First-principles data

Compound, Space group, Case, Theory, Density of states N(E) averaged over approximately E_F ± 0.4 eV [states/eV per atom]
Mg3Sc2Au2Zn, P-4m2, "neutral Zn-on-Au antisite (14-fold site), 32-atom cell", MS-B86bl, 0.454
Nb3Ni, Pm-3n, "Pt(Ni) center, substitution level 1/8", DFT-LDA, 1.139